ordered ZnSe0.25Te0.75 in P-43m, No. 215, Sb dopant on a Zn site (Sb_Zn), 1 in 16; LDA; net spin moment of the cell: 0.926 μB; largest spin moment on one atom: 0.557 μB
Ti2NbCN2 in I4mm, No. 107, (110) facet, 4.3 Å film; HSE12+SOC (remark: doubtful: it includes the strain energy of another functional's geometry); surface energy: 1.58 J/m²
LaIr6Sn4 in P-6m2, No. 187, neutral Sn vacancy (V_Sn) (6-fold site), 33-atom cell; HISS; density of states within about 0.4 eV of the Fermi level: 0.395 states/eV per atom
Hf4C3Sb in P63/mmc, No. 194; r2SCAN; lattice constant a: 3.344 Å; lattice constant c: 24.53 Å